CuAl2-type iron distannide | r2SCAN | ⟨q_Bader⟩(Fe) -0.04 e | ⟨q_Bader⟩(Sn) 0.02 e
VTe₄ [P4/mcc] | r2SCAN+rVV10 | ⟨q_Bader⟩(V) 1.17 e | ⟨q_Bader⟩(Te) -0.29 e
ordered YSe₁.₇₅S₀.₂₅ [P1] | r2SCAN | ⟨q_Bader⟩(Y) 1.97 e | ⟨q_Bader⟩(Se) -0.93 e | ⟨q_Bader⟩(S) -1.37 e
Al₃Pd₄Hf [R3̄m] | r2SCAN | ⟨q_Bader⟩(Hf) 1.77 e | ⟨q_Bader⟩(Pd) -1.65 e | ⟨q_Bader⟩(Al) 1.61 e
NaFr₂SbCl₆ [Fm3̄m] | r2SCAN+rVV10 | ⟨q_Bader⟩(Fr) 0.89 e | ⟨q_Bader⟩(Na) 0.88 e | ⟨q_Bader⟩(Sb) 1.72 e | ⟨q_Bader⟩(Cl) -0.73 e
IrY₆I₁₀ [P1̄] | r2SCAN+rVV10 | ⟨q_Bader⟩(Y) 1.76 e | ⟨q_Bader⟩(Ir) -3.30 e | ⟨q_Bader⟩(I) -0.73 e
Ir₂Sr₂O₇ [Imma] | r2SCAN | ⟨q_Bader⟩(Sr) 1.63 e | ⟨q_Bader⟩(Ir) 2.08 e | ⟨q_Bader⟩(O) -1.06 e
Al₂ZnCuPt₄ [R3̄m] | r2SCAN | ⟨q_Bader⟩(Pt) -1.35 e | ⟨q_Bader⟩(Cu) 0.35 e | ⟨q_Bader⟩(Zn) 0.69 e | ⟨q_Bader⟩(Al) 2.18 e
Li2HfTiPd2In2 [P-4m2] | r2SCAN | ⟨q_Bader⟩(Li) 0.83 e | ⟨q_Bader⟩(Hf) 1.43 e | ⟨q_Bader⟩(Ti) 1.27 e | ⟨q_Bader⟩(Pd) -1.78 e | ⟨q_Bader⟩(In) -0.40 e
Rh₅Sr₂Ge₄ [Fmmm] | r2SCAN | ⟨q_Bader⟩(Sr) 1.43 e | ⟨q_Bader⟩(Rh) -0.67 e | ⟨q_Bader⟩(Ge) 0.12 e
Li2NpSnCl8 [P-1] | r2SCAN+U | ⟨q_Bader⟩(Li) 0.91 e | ⟨q_Bader⟩(Np) 2.36 e | ⟨q_Bader⟩(Sn) 1.38 e | ⟨q_Bader⟩(Cl) -0.69 e
Cu₃Te₂S [Cmcm] | r2SCAN | ⟨q_Bader⟩(Cu) 0.35 e | ⟨q_Bader⟩(Te) -0.11 e | ⟨q_Bader⟩(S) -0.84 e
C₇H₆O₂ [P2₁/c] | r2SCAN+rVV10 | ⟨q_Bader⟩(C) 0.20 e | ⟨q_Bader⟩(H) 0.17 e | ⟨q_Bader⟩(O) -1.20 e
Mg2Cu2Ge [C2/c] | r2SCAN | ⟨q_Bader⟩(Mg) 1.58 e | ⟨q_Bader⟩(Cu) -0.88 e | ⟨q_Bader⟩(Ge) -1.39 e
PuCuBa₂O₆ [I4/m] | r2SCAN+U | ⟨q_Bader⟩(Ba) 1.60 e | ⟨q_Bader⟩(Cu) 1.24 e | ⟨q_Bader⟩(Pu) 2.55 e | ⟨q_Bader⟩(O) -1.17 e
C6H12CaO12Zn [C2/c] | r2SCAN+rVV10 | ⟨q_Bader⟩(Ca) 1.66 e | ⟨q_Bader⟩(Zn) 1.46 e | ⟨q_Bader⟩(H) 0.45 e | ⟨q_Bader⟩(C) 1.12 e | ⟨q_Bader⟩(O) -1.27 e
Al₃ZnSr₃Ge₂ [P6̄2m] | r2SCAN | ⟨q_Bader⟩(Sr) 1.29 e | ⟨q_Bader⟩(Zn) -0.94 e | ⟨q_Bader⟩(Al) 0.16 e | ⟨q_Bader⟩(Ge) -1.71 e
Ag3TcCl8 [C222] | r2SCAN+rVV10 | ⟨q_Bader⟩(Ag) 0.72 e | ⟨q_Bader⟩(Tc) 1.72 e | ⟨q_Bader⟩(Cl) -0.48 e
InBiO₄ [P2/c] | r2SCAN | ⟨q_Bader⟩(Bi) 2.63 e | ⟨q_Bader⟩(In) 2.04 e | ⟨q_Bader⟩(O) -1.17 e
La6Ir3Ga [P21/m] | r2SCAN | ⟨q_Bader⟩(La) 1.27 e | ⟨q_Bader⟩(Ir) -2.01 e | ⟨q_Bader⟩(Ga) -1.58 e
RhTi₃C [Cmcm] | r2SCAN | ⟨q_Bader⟩(Ti) 1.37 e | ⟨q_Bader⟩(Rh) -1.99 e | ⟨q_Bader⟩(C) -2.11 e
ZnCuY₂ [P4/mmm] | r2SCAN | ⟨q_Bader⟩(Y) 1.50 e | ⟨q_Bader⟩(Cu) -1.54 e | ⟨q_Bader⟩(Zn) -1.46 e
MgAg₂Rb₂Br₆ [C2/m] | r2SCAN+rVV10 | ⟨q_Bader⟩(Rb) 0.86 e | ⟨q_Bader⟩(Ag) 0.46 e | ⟨q_Bader⟩(Mg) 1.71 e | ⟨q_Bader⟩(Br) -0.73 e
orthorhombic TiEu₂O₅ | r2SCAN | ⟨q_Bader⟩(Eu) 2.10 e | ⟨q_Bader⟩(Ti) 2.27 e | ⟨q_Bader⟩(O) -1.29 e
FeAs₃O₉ [Cc] | r2SCAN+U | ⟨q_Bader⟩(Fe) 2.07 e | ⟨q_Bader⟩(As) 2.88 e | ⟨q_Bader⟩(O) -1.19 e
IrBi₃O₇ [P1̄] | r2SCAN | ⟨q_Bader⟩(Bi) 1.97 e | ⟨q_Bader⟩(Ir) 2.02 e | ⟨q_Bader⟩(O) -1.13 e
PtLaSiN [P4/nmm] | r2SCAN | ⟨q_Bader⟩(La) 1.76 e | ⟨q_Bader⟩(Pt) -1.33 e | ⟨q_Bader⟩(Si) 1.66 e | ⟨q_Bader⟩(N) -2.09 e
NiCaBaF₇ [P2₁/c] | r2SCAN+U | ⟨q_Bader⟩(Ba) 1.76 e | ⟨q_Bader⟩(Ca) 1.69 e | ⟨q_Bader⟩(Ni) 1.73 e | ⟨q_Bader⟩(F) -0.74 e
Cu₄Pd₅Fe [P4/mmm] | r2SCAN | ⟨q_Bader⟩(Fe) 0.78 e | ⟨q_Bader⟩(Pd) -0.34 e | ⟨q_Bader⟩(Cu) 0.23 e
Au₈Cu₄La [I4/mmm] | r2SCAN | ⟨q_Bader⟩(La) 1.78 e | ⟨q_Bader⟩(Cu) 0.29 e | ⟨q_Bader⟩(Au) -0.37 e
CoV₂O₆·4H₂O [C2/c] | r2SCAN+U | ⟨q_Bader⟩(Co) 1.53 e | ⟨q_Bader⟩(V) 2.31 e | ⟨q_Bader⟩(O) -1.12 e | ⟨q_Bader⟩(H) 0.63 e
Zn₄Ni₃ [R3̄m] | r2SCAN | ⟨q_Bader⟩(Ni) -0.30 e | ⟨q_Bader⟩(Zn) 0.23 e